- Ni3Co2Si10 [R-3m], -1.6% biaxial strain in the (0001) plane: DFT (PBEsol) ε⊥ (normal to the (0001) plane) 1.077 %
- NbTiN2 [P4/mmm]: rVV10 DOS near EF (about ±0.2 eV) 0.500 states/eV per atom, mean carrier speed at the Fermi energy 7.371 10⁵ m/s